Crystal	Symmetry	Case	Functional	Remark	Result
Al6AsSb5	Cm	-	DFT (PBEsol)	-	energy of formation -0.15 eV per atom
ordered BaZr0.5Ti0.5O3	P4/mmm	at 16 GPa	CHGNet 0.3.0+D3(BJ) (machine-learned potential)	-	volume 12.9 Å³ per atom
ilmenite-type magnesium metatitanate	-	at 2.5 GPa	DFT (PBEsol)	doubtful	mean electron mass 3.62 electron masses
ordered InGa0.5Al0.5S3	R3	-	PBE+D3	-	mean electron mass 0.10 electron masses
Zr3Si5C8	P3m1	-1% uniaxial strain along [0001]	DFT (r2SCAN)	-	mean electron mass 0.93 electron masses
Eu3MoC7	Cmcm	-	PBE+U	-	largest spin moment on one atom 6.720 μB
ordered In0.75Ga0.25Te	Cmmm	-	DFT (PBEsol)	-	bulk modulus 49 GPa
Li2TaSe2	P-4m2	-	WC	without LO-TO splitting	top optical phonon 520 cm⁻¹
Ru2PtCuAl2	P-4m2	-	DFT (PBEsol)	-	density 8.859 g/cm³; mean distance to the nearest neighbour 2.465 Å; lattice constant a 4.160 Å; lattice constant c 5.575 Å; mean distance from the Ru site to its 10 nearest neighbours 2.737 Å
WVSb2	P-6m2	-	MACE-MPA-0 (machine-learned potential)	doubtful: it relaxed to a cell whose proportions differ from the given one's by over 8%	lowest optical phonon at the zone centre (negative if imaginary) 110.6 cm⁻¹
ordered Ge0.75Si0.25	P3m1	-	TPSS	-	calculated band gap 0.00 eV
Cs2Cd3P2Se	P6/mmm	-	DFT (PBE)	-	volume 55.5 Å³ per atom
TlGaPAs	P3m1	+2% uniaxial strain along [0001]	PBEsol+D3(BJ)	doubtful	density of states within about 0.2 eV of the Fermi level 0.053 states/eV per atom
CdZnW2O8	P2	-	PET-OMat-S (machine-learned potential)	-	shear modulus (Hill average) 41.43 GPa; Young's modulus (Hill average) 111.7 GPa; Poisson's ratio (Hill average) 0.347; longitudinal speed of sound in a polycrystal 4.864 km/s; transverse speed of sound in a polycrystal 2.351 km/s; elastic Debye temperature 339.6 K
Al5P2As2Sb	I-4m2	-	PW91	-	calculated smallest direct gap 1.035 eV
YZn4Al8	I4/mmm	-	PET-OMat-S (machine-learned potential)	-	bulk modulus 73 GPa
CdZrNSb	P3m1	-	WC	doubtful	density of states within about 0.2 eV of the Fermi level 0.083 states/eV per atom
Ge5HfN8	I-4	-	DFT (PBE)	doubtful	hole mass (harmonic mean over directions) 1.068 m_e
AlNb2AsS4	P-3m1	-	vdW-DF-C09	doubtful	density of states within about 0.2 eV of the Fermi level 0.179 states/eV per atom
ordered Mg0.5Cd0.25Zn0.25O	Pm	+0.8% biaxial strain in the (001) plane	DFT (PBEsol)	doubtful	static permittivity 8.2
ordered InP0.25As0.75	P-43m	+1.6% uniaxial strain along [111]	DFT (r2SCAN)	-	lowest optical phonon at the zone centre (negative if imaginary) 56.65 cm⁻¹
potassium fluorohafnate	C2/c	+2% biaxial strain in the (001) plane	HSE06@PBE	-	calculated band gap 9.40 eV
Ti4C3N	Pm-3m	-	DFT (PBEsol)	doubtful: it includes the strain energy of another functional's geometry	energy of formation -1.21 eV per atom
ordered Si0.5Ge0.5	P3m1	+3.6% biaxial strain in the (0001) plane, other dimensions held	DFT (PBEsol)	-	lowest optical phonon at the zone centre (negative if imaginary) 64.94 cm⁻¹